Computed values

| Compound | Space group | Theory | Remark | Result |
|---|---|---|---|---|
| Ni2In-type Fe2Ge | - | hybrid DFT (HSE06) | doubtful; without LO-TO splitting | highest zone-center phonon frequency 247 cm⁻¹ |
| RuWO4 | I41md | hybrid DFT (HSE06) | - | theoretical band gap 0.98 eV |
| CsLuCdBr6 | P312 | DFT (r2SCAN) | - | formation energy -1.88 eV per atom |
| YCuSTe | R-3m | vdW-DF2 | - | formation energy -1.26 eV per atom |
| AgIn4AlSe8 | P-42m | DFT (r2SCAN) | without LO-TO splitting | highest zone-center phonon frequency 359 cm⁻¹ |
| ReCoGe | P63/mmc | HISS | doubtful: the result may have an error that comes from the set-up or the analysis | lowest optical phonon at the zone centre (negative if imaginary) -272.4 cm⁻¹ |
| C2H3HgClN | P21/m | r²SCAN+D3(BJ) | doubtful | lattice constant a 4.329 Å; lattice constant b 5.329 Å; lattice constant c 9.585 Å; β of the conventional cell 90.95 ° |
| MgTa2O6 | Amm2 | vdW-DF3-opt2 | doubtful | hole mass (harmonic mean over directions) 3.075 m_e |